Simulation summary

rev-vdW-DF2 predicts that the band of the rock of CH3 bonded to N (the 2nd highest in wavenumber of 3 such; one mode per cell) at the reacting site after the step SiMe3(NMe2) → SiMe3* + NMe2* on clean p(2×2)-reconstructed Si(100) surface with asymmetric dimers (1.2 nm² supercell) (remark: not checked against measurements; the product may have lower forms) has an infrared intensity (per cell, field normal to the surface) of 2.0 km/mol.